DFT results

Formula & Symmetry & System & Theory & Mean distance from O to 4 In neighbours (for the defect's O, 80-site cell, one k-point) [Å] \\
\hline
bixbyite indium oxide & Ia$\bar{3}$ & O self-interstitial, C3 geometry, q = -2 & PBEsol at r2SCAN's lattice & 2.156 \\